When an O vacancy near the interface of amorphous Al2O3 on ZnO(11-20) (1.7 Å into the amorphous Al2O3 from interface 1, at a site bonded to 3 Al) is calculated with r²SCAN (remark: one site in one model; one charge is only metastable; a nearby site is lower; a lower state of another sort isn't counted; a lower structure may be missing; the same calculation in HSE06 missed its lab check), the transition level above valence band of ZnO (+2/+1) is 2.68 eV and the transition level above valence band of ZnO (+2/0) is 2.29 eV.